First-principles data

Compound; Space group; Functional; Result
Ti3RuO8; Cm, no. 8; r2SCAN+U; volume per atom 10.5 A^3/atom
InSi2Sb; Pc, no. 7; r2SCAN+rVV10; magnetization M 0.00 μB per atom
La2ZrO5; Pmmn, no. 59; r2SCAN; "mass per unit volume 5.76 g/cm3; decomposition energy (negative if stable) 116 meV per atom; energy of cohesion 7.12 eV atom⁻¹"
Li2SrNiCuN2; I-4m2, no. 119; PBEsol; volume per atom 12.9 A^3/atom
V6Fe12Ga5Ge; Pmmm; r2SCAN; "max. atomic moment 2.16 μ_B; μ_0M_s 0.00 T; absolute spin polarisation at the Fermi level 0.00 %"
Ba2La2NbAs5; P21/m, no. 11; r2SCAN; "mass per unit volume 5.39 g/cm3; decomposition energy (negative if stable) 45 meV per atom; energy of cohesion 4.64 eV atom⁻¹"
NpZrO4; I41/amd, no. 141; HSE06; magnetization M 0.00 μB per atom
Y2MnFeO6; P21/c; r2SCAN; volume per atom 11.2 A^3/atom
Be3WN4; I-42m, no. 121; r2SCAN; volume per atom 8.9 A^3/atom
PtAu2ZrO5; Pmn21, no. 31; r2SCAN; volume per atom 14.0 A^3/atom
Sc4AlN5; P63/mmc; r2SCAN; magnetization M 0.00 μB per atom
Y2Fe2GaGe2Si; P1, no. 1; r2SCAN; magnetization M 0.63 μB per atom
LaGa2P3; Imm2, no. 44; r2SCAN+rVV10; volume per atom 22.8 A^3/atom
ScVAsSe2; R-3m, no. 166; r2SCAN+rVV10; heat of formation -1.24 eV atom⁻¹
gahnite (ZnAl2O4); -; derived from r2SCAN and from the RPA on formation and cohesion (on r2SCAN's orbitals); absolute deviation of the functional's formation energy E_f from the RPA value 0.10 eV atom⁻¹
Sr2NiIrO6; C2/m, no. 12; r2SCAN+U; "max. atomic moment 1.69 μ_B; μ_0M_s 0.00 T; min(E_non-FM) − E_FM -12 meV per magnetic atom"